Ti2PdPtCu2Al2 (P-4m2, No. 115) by DFT (r2SCAN) -> Pt-site V_zz -0.79 ×10²¹ V/m², (V_xx − V_yy)/V_zz at the Pt site 0.00
Ca-Ag-Au compound Ca2Ag3Au2 (C2/m, No. 12) by DFT (r2SCAN) -> absolute value of eQV_zz/h at the gold nucleus 315 MHz, frequency of the uppermost Au NQR line 175 MHz
SrAuScSe3 (strontium gold scandium selenide) (Cmcm, No. 63), gold-197 Mössbauer spectra by DFT (r2SCAN) -> ΔE_Q(Au) 1.33 mm/s, Au-site V_zz 11.2 ×10²¹ V/m², (V_xx − V_yy)/V_zz at the Au site 0.88
AuSb2S2 (P21/m, No. 11) by HSE06+SOC -> intrinsic Seebeck coefficient along the direction of highest electrical conductivity at 300 K -1 μV/K, intrinsic Seebeck coefficient along the direction of highest electrical conductivity at 600 K -2 μV/K, intrinsic Seebeck coefficient along the direction of highest electrical conductivity at 900 K -2 μV/K, intrinsic thermopower along the second most conductive direction at 300 K 18 μV/K, intrinsic thermopower along the second most conductive direction at 600 K 31 μV/K, intrinsic thermopower along the second most conductive direction at 900 K 41 μV/K
Mg-Cu-Au compound Mg8Cu2Au (C2/m, No. 12) by DFT (r2SCAN) -> absolute value of eQV_zz/h at the gold nucleus 102 MHz, frequency of the uppermost Au NQR line 56.7 MHz
Ba-Ca-Mg compound Ba2Ca3Mg2 (Cmmm, No. 65) by DFT (r2SCAN) -> cell volume per atom 42.9 Å^3/atom
Ag2HgTeBr2 (Cmc21) by r²SCAN+rVV10 -> (V_xx − V_yy)/V_zz at the Ag site 0.17, Hg-site V_zz -55.5 ×10²¹ V/m², (V_xx − V_yy)/V_zz at the Hg site 0.14, absolute value of eQV_zz/h at the mercury nucleus 519 MHz, frequency of the uppermost Hg NQR line 260 MHz
anatase (TiO2), Nb incorporated on the Ti sublattice (Nb_Ti) by hybrid DFT (HSE06) (remark: further charges may be stable) -> charge-state transition level (0/+) referenced to the VBM 3.67 eV [measured: TiO2 (phase not stated): defect level below the conduction band 0.2 eV (for Nb, donor, impurity ionisation energy)]
La2VN3 (lanthanum vanadium nitride) (C2/c, No. 15) by DFT (r2SCAN) -> centroid of the occupied La 4f PDOS (E_F = 0) -2.78 eV
Fe5Al4Si (P4/mmm) by DFT (r2SCAN) -> spontaneous magnetization 0.26 T, spin polarization at E_F -22 %
TaIrAu (Imm2) by DFT (r2SCAN) -> Ta-site V_zz 2.61 ×10²¹ V/m², (V_xx − V_yy)/V_zz at the Ta site 0.66, Ir-site V_zz -11.7 ×10²¹ V/m², (V_xx − V_yy)/V_zz at the Ir site 0.63
CuOs2F12 (copper osmium fluoride) (P-1, No. 2) by r²SCAN+U+rVV10 -> absolute value of eQV_zz/h at the osmium nucleus 173 MHz, frequency of the uppermost Os NQR line 94.9 MHz